Simulation summary

Q: What does HSE06 give for In3Te2 (R-3m)?
A: The calculated band gap is 0.0 eV.